Computed values

Q: What does LDA give for Sb-doped anatase TiO2 (4 Sb on Ti sites and 1 Ti vacancy per 12 formula units) (lowest-energy config. found, stress = 0, SG P1, ideal anatase axes, a ≤ b, single domain, const. strain, T = 0 K) (remark: the same calculation in r2SCAN+rVV10 missed its lab check)?
A: The directionally averaged static relative permittivity ε_r is 19.3, the static k-value in the a direction is 22.8, the zero-frequency dielectric constant for E ∥ b is 19.6 and the ε_c(0) is 15.4.

Task: estimate the LDA result for perovskite CaTiO3 with 2 Nd substituting for Ca and 1 Ca vacancy per 8 formula units (energetically lowest arrangement found, zero-stress geometry, Pmm2, pseudocubic a ≤ b ≤ c, monodomain at 0 K, strain-clamped) (remark: the same calculation in r2SCAN+rVV10 missed its lab check; the perovskite cell's tilts and polarity may come from its cation order; a very soft mode makes the permittivity uncertain along one axis; the cell is polar, so this may be a frozen ferroelectric's response; r2SCAN+rVV10 overestimates undoped CaTiO3's permittivity).
Answer: directionally averaged static relative permittivity ε_r 96.7, static k-value in the a direction 156, zero-frequency dielectric constant for E ∥ b 85.5 and ε_c(0) 48.9

Task: estimate the r²SCAN+rVV10 result for Mg/Ta co-substituted ZrO2 (monoclinic, P21/c) with cation fractions of 6.25% and 12.5%, respectively (unstressed, disorder represented by a single Zr26Ta4Mg2O64 quasirandom cell).
Answer: mean static dielectric constant at fixed strain 20.3, ε_min^S (static, smallest principal value) 16.6, middle principal static relative permittivity at fixed strain 21.2 and maximum principal static dielectric constant, strain-clamped 23.1

Task: estimate the r²SCAN+rVV10 result for monoclinic (P21/c) Hf0.5Zr0.5O2 with Gd on 12.5% of the cation sites, Si on 6.25% of the cation sites and compensating vacancies on 3.12% of the O sites (stress-free, one quasi-random Hf13Zr13Gd4Si2O62 cell).
Answer: mean static dielectric constant at fixed strain 17.7, ε_min^S (static, smallest principal value) 15.5, middle principal static relative permittivity at fixed strain 18.4 and maximum principal static dielectric constant, strain-clamped 19.3

Task: estimate the r²SCAN+rVV10 with PBEsol's Born charges and ε∞ result for perovskite CaTiO3:C (1 C_Ti per 8 f.u.) (zero stress, P1, pseudocubic a ≤ b ≤ c, monodomain, 0 K, clamped) (remark: this method missed its lab check; the cell is polar, so this may be a frozen ferroelectric's response; r2SCAN+rVV10 overestimates undoped CaTiO3's permittivity).
Answer: directionally averaged static relative permittivity ε_r 84.6, static k-value in the a direction 72.8, zero-frequency dielectric constant for E ∥ b 90.3 and ε_c(0) 90.7

Q: What does r²SCAN+rVV10 with PBEsol's Born charges and ε∞ give for perovskite-type SrHfO3 in which 1 Sr are replaced by Bi and 1 Sr by K, per 8 formula units (0 K clamped monodomain response, lowest-energy atomic arrangement found, zero-stress geometry in Pm, axes a_pc ≤ b_pc ≤ c_pc) (remark: this method missed its lab check; the cell is polar, so this may be a frozen ferroelectric's response)?
A: The directionally averaged static relative permittivity ε_r is 38.2, the static k-value in the a direction is 34.5, the zero-frequency dielectric constant for E ∥ b is 48.0 and the ε_c(0) is 32.2.

Q: What does LDA give for HfO2:Y,F (P21/c monoclinic) with 3.12% cation-site Y and 1.56% anion-site F (unstressed, disorder represented by a single Hf31YO63F quasirandom cell)?
A: The mean static dielectric constant at fixed strain is 17.3, the ε_min^S (static, smallest principal value) is 14.2, the middle principal static relative permittivity at fixed strain is 18.0 and the maximum principal static dielectric constant, strain-clamped is 19.7.

Task: estimate the r2SCAN result for monoclinic Hf0.5Zr0.5O2 (P21/c) alloyed with Sn at 6.25% of the metal sites (polar-phase (111) in-plane lattice, ε_∥ = +2%, this phase in its lowest-energy epitaxial orientation, single quasirandom Hf15Zr15Sn2O64 supercell) (remark: not checked against measurements).
Answer: mean static dielectric constant at fixed strain 19.8, clamped static out-of-plane κ for a long axis about 55° and a 2-fold axis about 55° to the film normal, the normal lying in the obtuse angle 20.5, average ion-clamped dielectric constant ε_∞ 4.83, ε_min^S (static, smallest principal value) 16.6, middle principal static relative permittivity at fixed strain 20.9 and maximum principal static dielectric constant, strain-clamped 22.0

Task: estimate the r2SCAN result for Y/Mo co-substituted Pca2₁ ZrO2 (Y on 6.25% of cation sites, Mo on 3.12% of cation sites) (unstressed, disorder represented by a single Zr29Y2MoO64 quasirandom cell).
Answer: mean static dielectric constant at fixed strain 28.0, clamped static relative permittivity along a (long axis) 22.5, κ along b (static, fixed strain) 30.4 and ε_c at fixed strain (static, polar axis) 31.1

Task: estimate the PBEsol result for rutile-type TiO2 with 1 Ga on the Ti sublattice and 1 Cl on the O sublattice per 16-formula-unit cell (lowest-energy configuration found, relaxed at zero stress, space group Cm, ideal rutile axes a ≤ b, single domain, clamped, 0 K) (remark: the same calculation in r2SCAN+rVV10 missed its lab check; the rutile cell can't hold a distortion that may lower it; the cell is polar, so this may be a frozen ferroelectric's response; undoped rutile TiO2 comes out much too soft).
Answer: directionally averaged static relative permittivity ε_r 157, static k-value in the a direction 104, zero-frequency dielectric constant for E ∥ b 104 and ε_c(0) 262

Q: What does PBEsol give for perovskite-type CaTiO3 in which 1 Ca are replaced by Bi and 1 Ca by K, per 8 formula units (0 K clamped monodomain response, lowest-energy atomic arrangement found, zero-stress geometry in Pm, axes a_pc ≤ b_pc ≤ c_pc) (remark: the same calculation in r2SCAN+rVV10 missed its lab check; the perovskite cell's tilts and polarity may come from its cation order; a very soft mode makes the permittivity uncertain along one axis; functionals disagree over twofold along one direction; functionals give different space groups; the cell is polar, so this may be a frozen ferroelectric's response; r2SCAN+rVV10 overestimates undoped CaTiO3's permittivity)?
A: The directionally averaged static relative permittivity ε_r is 118, the static k-value in the a direction is 144, the zero-frequency dielectric constant for E ∥ b is 176 and the ε_c(0) is 32.8.

Q: What does PBEsol give for monoclinic (P21/c) Hf0.75Zr0.25O2 with Ti on 3.12% of the cation sites (stress-free, one quasi-random Hf23Zr8TiO64 cell)?
A: The mean static dielectric constant at fixed strain is 19.4, the ε_min^S (static, smallest principal value) is 15.8, the middle principal static relative permittivity at fixed strain is 20.1 and the maximum principal static dielectric constant, strain-clamped is 22.4.

Q: What does r²SCAN+rVV10 give for aluminum- and hydrogen-doped tetragonal Hf0.5Zr0.5O2 (space group P42/nmc) with Al on 3.12% of the cation sites and H on 1.56% of the anion sites (unstressed, disorder represented by a single Zr16Hf15AlO63H quasirandom cell) (remark: this method missed its lab check; the cell is held, and may deform if free; functionals disagree widely)?
A: The mean static dielectric constant at fixed strain is 52.0, the ε_min^S (static, smallest principal value) is 18.2, the middle principal static relative permittivity at fixed strain is 65.7 and the maximum principal static dielectric constant, strain-clamped is 72.0.

Q: What does r2SCAN give for tetragonal P42/nmc Hf0.75Zr0.25O2 with Ge substituting 6.25% of the cations (unstressed, disorder represented by a single Hf23Zr7Ge2O64 quasirandom cell) (remark: the same calculation in r2SCAN+rVV10 missed its lab check; the tetragonal cell is distorted, and is tetragonal only on average; the cell is held, and may deform if free)?
A: The mean static dielectric constant at fixed strain is 46.1, the ε_min^S (static, smallest principal value) is 18.8, the middle principal static relative permittivity at fixed strain is 52.3 and the maximum principal static dielectric constant, strain-clamped is 67.1.

Task: estimate the LDA result for yttrium-doped tetragonal ZrO2 (space group P42/nmc) with Y on 12.5% of its cation sites and compensating vacancies on 3.12% of its O sites (polar-phase (001) in-plane lattice, ε_∥ = -2%, this phase in its lowest-energy epitaxial orientation, single quasirandom Zr28Y4O62 supercell) (remark: the same calculation in r2SCAN+rVV10 missed its lab check).
Answer: mean static dielectric constant at fixed strain 30.3, total (electronic + ionic) out-of-plane dielectric constant at fixed strain, with the fourfold axis normal to the film 25.8, ε_min^S (static, smallest principal value) 25.8, middle principal static relative permittivity at fixed strain 31.8 and maximum principal static dielectric constant, strain-clamped 33.4

Task: estimate the r2SCAN result for tetragonal (P42/nmc) HfO2 with Y on 12.5% of the cation sites and compensating vacancies on 3.12% of the O sites (clamped to the polar phase's (111) plane at -2% biaxial strain, in its own lowest orientation, one quasi-random Hf28Y4O62 cell) (remark: the same calculation in r2SCAN+rVV10 missed its lab check; the tetragonal cell is distorted, and is tetragonal only on average).
Answer: mean static dielectric constant at fixed strain 32.6, static κ normal to the film at fixed strain, fourfold axis about 55° off the film normal 42.2, ε_min^S (static, smallest principal value) 24.6, middle principal static relative permittivity at fixed strain 28.8 and maximum principal static dielectric constant, strain-clamped 44.4

Task: estimate the r²SCAN+rVV10 result for monoclinic ZrO2 (space group P21/c) with cerium at a cation fraction of 12.5% filling one adjacent cation plane after another, the planes being normal to the polar phase's a axis (Zr28Ce4O64 supercell, cell shape and volume relaxed to zero stress).
Answer: mean static dielectric constant at fixed strain 21.5, ε_min^S (static, smallest principal value) 17.8, middle principal static relative permittivity at fixed strain 22.4 and maximum principal static dielectric constant, strain-clamped 24.3